DFT results

compound & theory & remark & result \\
\hline
BaSnF6 (11-20) covered by NiB (010) & r²SCAN+rVV10 & - & d$_{min}$ (film–substrate) 2.24 Å; interface dipole (ID) 0.326 eV \\
monolayer Sb$_2$Te$_2$Se stacked on monolayer GeS & r²SCAN+rVV10 & - & interlayer binding energy 18.2 meV Å⁻²; interface spacing 3.37 Å; interfacial dipole shift -0.0500 eV \\
hexagonal CdS (10-10)/AgLaOS (001) heterointerface & r²SCAN+rVV10 with HSE06 band edges & - & valence band offset (film relative to the substrate) -0.812 eV; conduction band offset (film relative to the substrate) -1.01 eV \\
SnO$_2$ (110) covered by BaAu$_2$P$_4$ (001) & r²SCAN+rVV10 & - & d$_{min}$ (film–substrate) 1.66 Å \\
F-43m ErAuSn(110) on P-4m2 Ga2AsP(100) [zincblende (110)] & r²SCAN+rVV10 & - & work of separation per unit area 1.45 J/m2; d$_{min}$ (film–substrate) 2.47 Å; interface dipole (ID) -0.862 eV \\
PtTe2 on GaSe & r²SCAN+rVV10 with HSE06 band edges & this method failed a lab check: barrier for holes & valence band offset (bottom layer relative to the top layer) -1.79 eV \\
CaCd$_2$As$_2$ (10-11)/InP (100) heterointerface & r²SCAN+rVV10 with HSE06 band edges & - & valence band offset (film relative to the substrate) 0.546 eV; conduction band offset (film relative to the substrate) 0.0692 eV \\
RbCaF$_3$ (100)/Ge (100) heterointerface & r²SCAN+rVV10 with HSE06 band edges & - & valence band offset (film relative to the substrate) -5.65 eV; conduction band offset (film relative to the substrate) 2.39 eV \\
YPt$_3$ (110) on a Sc$_2$O$_3$ (110) substrate & r²SCAN+rVV10 with HSE06 band edges & this method failed a lab check: a barrier's change between two metals on one substrate & Schottky barrier to the conduction band 2.36 eV; Schottky barrier to the valence band 3.33 eV \\
P21/c Ba3P14(011) on P63/mmc WSe2(0001) & r²SCAN+rVV10 with HSE06 band edges & - & valence band offset (film relative to the substrate) -0.431 eV; conduction band offset (film relative to the substrate) 0.589 eV \\
Ir (111) coating on SrO (001) & r²SCAN+rVV10 & - & equilibrium interface separation d$_{eq}$ 2.47 Å \\
tetragonal PbTiO$_3$ (100) covered by RuB$_2$ (110) & r²SCAN+rVV10 & this method failed a lab check: work of separation & work of separation per unit area 1.66 J/m2 \\